DFT results

Q: What does r2SCAN + Boltzmann transport with a constant mean free path give for GaSe<sub>8</sub>Ta<sub>4</sub> (F-43m) (at the r2SCAN equilibrium geometry) (remark: not checked against measurements)?
A: The Δρ<sub>⊥</sub>/ρ<sub>0</sub> (orbital, averaged over three axes, Bλ = 100 T·nm) is 0.90 %, the Δρ<sub>⊥</sub>/ρ<sub>0</sub> (orbital, averaged over three axes, Bλ = 1000 T·nm) is 32 %, the ordinary (orbital) longitudinal magnetoresistance averaged over three axes at a field–mean-free-path product of 100 T nm is 0.20 % and the ordinary (orbital) longitudinal magnetoresistance averaged over three axes at a field–mean-free-path product of 1000 T nm is 3.0 %.

Q: What does DD-RSH-CAM give for Ge on Al's site in InAl7N8 (Cm) (an ordered alloy, on the 4b site with 4 N neighbours at a mean 1.89 Å) (remark: this charge state isn't settled)?
A: The nearest-neighbor Ge-N distance (charge state +1) is 1.84 Å, the Ge displacement from the ideal lattice site, charge state +1 is 0.00 Å, the nearest-neighbor Ge-N distance (charge state -1) is 1.94 Å and the Ge displacement from the ideal lattice site, charge state -1 is 0.04 Å.

Q: What does r2SCAN+rVV10 give for the reaction O-H* + Mo(PhEt)2 → O-Mo(PhEt)(PhEt·H)* (Mo(PhEt)2 = bis(ethylbenzene)molybdenum) at a full inhibitor layer of acetic acid (bound by AcOH + OH* → C2H3O2* + H2O; 5.4 per nm²) on amorphous Al<sub>2</sub>O<sub>3</sub> surface with an OH density of 7.2 nm⁻² (supercell area of 1.11 nm²) (remark: an unconfirmed saddle; one patch of a glass that a learned potential made; the reference layer relaxed to a lower form; the slab has a lower form)?
A: The QTAIM charge of the reacting O atom at the transition state is -1.44 e, the QTAIM charge of the reacting H atom at the transition state is 0.37 e, the QTAIM charge of the reacting Mo atom at the transition state is 1.42 e and the QTAIM charge of the reacting C atom at the transition state is -0.15 e.

Task: estimate the r2SCAN result for an O atom (bonded to 2 In and 2 Ga; 3.05 Å from the defect) at interstitial H (charge +1; as a hydroxyl; nearest metals Ga at 2.5 Å, Ga at 2.5 Å, Ga at 2.7 Å, Ga at 3.3 Å and Ga at 3.5 Å) in amorphous InGaO_x (In/Ga = 1/2) (remark: not checked against measurements; a learned potential made the glass; without the cell's charged background, about 0.2 eV higher per unit of positive charge; with the core hole its sign may differ).
Answer: initial-state ΔBE(O 1s) vs. the O mean in the defect-free film 0.06 eV and O 1s binding energy shift without final-state effects, relative to the same atom in the absence of the defect 0.19 eV

Task: estimate the B2GP-PLYP-D3(BJ)//ωB97X-D3(BJ) result for the Br⁻ + Zr channel in DEA to gaseous ZrBr (remark: not checked against measurements; a ground state's spin is unsure; an atom's spin-orbit lowering may be too small).
Answer: thermochemical reaction threshold ΔE(0 K) 0.79 eV

Task: estimate the a collision-limit estimate on PBE0-D3(BJ) result for the gas-phase reaction MoCl5(py) → MoCl5 + pyridine (py: pyridine) (remark: not checked against measurements).
Answer: log10 of an upper bound on the high-pressure rate constant in s⁻¹ at 200 °C 6.9, log10 of an upper bound on the high-pressure rate constant in s⁻¹ at 300 °C 9.0 and log10 of an upper bound on the high-pressure rate constant in s⁻¹ at 400 °C 10.4

Task: estimate the harmonic transition-state theory on rev-vdW-DF2 result for the surface reaction CH<sub>3</sub>C(CH)OH_ads → CH<sub>2</sub>C(CH)OH_ads + H_ads on single-crystal Pt(111) (remark: this method missed its lab check on barriers).
Answer: log10 of the forward rate coefficient in s⁻¹ at 200 °C 4.4, log10 of the forward rate coefficient in s⁻¹ at 300 °C 5.9, log10 of the forward rate coefficient in s⁻¹ at 400 °C 7.0 and lg(k<sub>rev</sub>/s⁻¹) at 300 °C, site-normalised, unit coverages 5.0

Task: estimate the one-shot HSE06 on r2SCAN+rVV10 orbitals and geometries result for a polar o-phase (Pca21) ZrO<sub>2</sub> (111) film with 5 layers of metal ions and vacuum on both sides (bulk P along [001], H<sub>2</sub>O surface density of 4 per 46 Å² on each of the two faces) (remark: not checked against measurements).
Answer: parent-crystal ΔE vs. bulk monoclinic (P21/c) 62.4 meV per cation